According to r2SCAN+rVV10, the reaction SiHCl(g) → SiHCl* (addition to dangling bonds; the Si atom bridges the two sites) at the two atoms of one dimer (bare Si and bare Si) on H/Si(001)-(2×1), H-covered everywhere but the reaction site (2.36 nm² supercell) (remark: one of the step's bonds has already formed) has a zero-point correction to the adsorption energy before reaction of 0.08 eV.